At the DFT (LDA) level, the AlCuNi (110) surface (space group I4mm) (6.2 Å film) shows a work function φ of 4.87 eV.

At the vdW-DF-C09 level, the GaInNSb (11-20) surface (space group P3m1) (5.8 Å film) shows a work function φ of 4.59 eV.

At the DFT (LDA) level, the (110) surface of MgIn (space group P4/mmm) (13.7 Å film) shows a work function φ of 4.19 eV.

At the DFT (PBE) level, a (101) slab of Al2Cu (about 8 Å thick, with Zn for the outermost Cu) shows a work function φ of 4.34 eV.